## tetragonal Li$_2$SrSiO$_4$ (I$\bar{4}$2m)
r²SCAN results
mean atomic volume: 11 Å³ per atom